{"formula": "SnCrO₂", "sg": "P6₃/mmc, no. 194", "xc": "r2SCAN+U", "logarithmic volume derivative of the magnetic moment": 0.24, "bulk modulus [GPa]": 148}